{"formula": "CaCuLa", "sg": "I4mm, No. 107", "xc": "r²SCAN+rVV10", "permittivity at 633 nm (ε1)": -7.5, "permittivity at 633 nm (ε2)": 14}
{"formula": "AuCaSi3Y", "sg": "Fmmm, No. 69", "xc": "r²SCAN", "permittivity at 633 nm (ε1)": 12, "permittivity at 633 nm (ε2)": 15}
{"formula": "ThCr2Si2-type Pd2Sb2Sr", "sg": "I4/mmm, No. 139", "xc": "r²SCAN", "permittivity at 633 nm (ε1)": -0.68, "permittivity at 633 nm (ε2)": 12}
{"formula": "LaMg6Sc", "sg": "P4/mmm, No. 123", "xc": "r²SCAN", "permittivity at 633 nm (ε1)": -6.1, "permittivity at 633 nm (ε2)": 16}
{"formula": "BiGa2In4", "sg": "Cmmm, No. 65", "xc": "r²SCAN", "permittivity at 633 nm (ε1)": -34, "permittivity at 633 nm (ε2)": 33}
{"formula": "BCr2", "sg": "C2/m, No. 12", "xc": "r²SCAN", "permittivity at 633 nm (ε1)": 6.0, "permittivity at 633 nm (ε2)": 32}
{"formula": "La2RhSe", "sg": "R-3m, No. 166", "xc": "r²SCAN+rVV10", "permittivity at 633 nm (ε1)": 8.7, "permittivity at 633 nm (ε2)": 7.7}
{"formula": "Al4Sc3Y", "sg": "Pmma, No. 51", "xc": "r²SCAN", "permittivity at 633 nm (ε1)": 0.63, "permittivity at 633 nm (ε2)": 23}
{"formula": "IrMgSrZn", "sg": "R3m, No. 160", "xc": "r²SCAN", "permittivity at 633 nm (ε1)": -3.6, "permittivity at 633 nm (ε2)": 21}
{"formula": "BCuInRh2", "sg": "P4/mmm, No. 123", "xc": "r²SCAN", "permittivity at 633 nm (ε1)": 5.4, "permittivity at 633 nm (ε2)": 13}
{"formula": "Cu4NiPd", "sg": "P4/mmm, No. 123", "xc": "r²SCAN", "permittivity at 633 nm (ε1)": -11, "permittivity at 633 nm (ε2)": 19}
{"formula": "CaRhSr3", "sg": "C222_1, No. 20", "xc": "r²SCAN+rVV10", "permittivity at 633 nm (ε1)": -5.3, "permittivity at 633 nm (ε2)": 7.6}
{"formula": "CoCrIr2", "sg": "Cmcm, No. 63", "xc": "r²SCAN", "permittivity at 633 nm (ε1)": -1.4, "permittivity at 633 nm (ε2)": 51}
{"formula": "bcc V", "xc": "r²SCAN", "permittivity at 633 nm (ε1)": 7.0, "permittivity at 633 nm (ε2)": 20}
{"formula": "Al2BaMgSi", "sg": "Imm2, No. 44", "xc": "r²SCAN", "permittivity at 633 nm (ε1)": 6.7, "permittivity at 633 nm (ε2)": 22}
{"formula": "In12Sn3Bi", "sg": "P4/mmm", "xc": "r²SCAN", "permittivity at 633 nm (ε1)": -37, "permittivity at 633 nm (ε2)": 25}